* SrCaRu2O6 (I-42m): DFT (PBEsol) (remark: doubtful: the cell and its end members may not have kept one structure) energy of mixing from SrRuO3 and CaRuO3 in the I4/mcm structure 3.573 meV/atom